According to a mean-field microkinetic model on optB88-vdW//rev-vdW-DF2 (worse than guessing on published processes), thermal ALD of Mo on Mo(111) from MoCl5, then H2O (doses: 10 Pa for 2 s then 100 Pa for 10 s, with 5 s purges) (remark: this model missed its lab check; saturation is unsure, as dense layers rebuild the surface; no growth of Mo, with solid MoCl2 favoured; that may be false, as this functional puts deposition too far uphill) has a net Mo deposition per ALD cycle at 100 °C of 0.00 atoms/nm².
According to a mean-field microkinetic model on rev-vdW-DF2 (worse than guessing on published processes), thermal ALD of MoSi2 on Si-terminated tetragonal MoSi2(112) from MoOCl4, then SiH2I2 (doses: 10 Pa for 2 s then 100 Pa for 10 s, with 5 s purges) (remark: this model missed its lab check; some by-products' volatility is assumed; saturation is unsure, as dense layers rebuild the surface; no growth of MoSi2, with solid SiO2 favoured; that may be false, as this functional puts deposition too far uphill; not yet steady) has a net Mo deposition per ALD cycle at 100 °C of 0.00 atoms/nm², a net Si deposition per ALD cycle at 100 °C of -0.014 atoms/nm², a net Mo deposition per ALD cycle at 200 °C of 0.00 atoms/nm², a net Si deposition per ALD cycle at 200 °C of 0.00 atoms/nm², a net Mo deposition per ALD cycle at 300 °C of 0.00 atoms/nm² and a net Si deposition per ALD cycle at 300 °C of 0.0078 atoms/nm².
According to a mean-field microkinetic model on optB88-vdW//rev-vdW-DF2 (worse than guessing on published processes), Mo3Si-on-Mo3Si(110) thermal ALD (Si-terminated starting surface, MoBr4 pulse then SiH2Cl2 pulse) (doses: 10 Pa for 2 s then 100 Pa for 10 s, with 5 s purges) (remark: this model missed its lab check; growth from the precursor alone may be false; some by-products' volatility is assumed; self-limited growth, off the film's composition; the amount may depend on the film's assumed reach) has a net Mo deposition per ALD cycle at 200 °C of 8.8 atoms/nm², a net Si deposition per ALD cycle at 200 °C of 18 atoms/nm², a net Mo deposition per ALD cycle at 300 °C of 16 atoms/nm², a net Si deposition per ALD cycle at 300 °C of 32 atoms/nm², a net Mo deposition per ALD cycle at 400 °C of 18 atoms/nm² and a net Si deposition per ALD cycle at 400 °C of 35 atoms/nm².